r2SCAN run on Ca4Pd3PtZn2 (C2) finished: volume per atom = 21 A^3/atom
PBEsol run on ScInC3N6 (Cm) finished: volume per atom = 11 A^3/atom
PBEsol run on Sn5Si8C (R3m) finished: volume per atom = 23 A^3/atom
EAM (force field) run on AgCu (P4/mmm), +2% uniaxial strain along [100] finished: volume per atom = 15 A^3/atom